{"compound": "α-cristobalite SiO2(101) with 4.9 single silanols per nm²", "system": "band of the antisymmetric Sn-N stretch of N bonded to two C and Sn (mixed with the skeletal bend at N bonded to two C and Sn; 2 modes per cell) at the reacting site after the step O-SiMe3* + Sn(NMe2)4 → O-Sn(NMe2)3* + SiMe3(NMe2) (earlier: SiMe3(NMe2) binds at O-H and loses NMe2 as HNMe2), 1.6 nm² cell", "method": "DFT-PBEsol", "remark": "not checked against measurements; the product may have lower forms; rough, from few k-points", "IR intensity per cell summed over both in-plane directions [km/mol]": 83}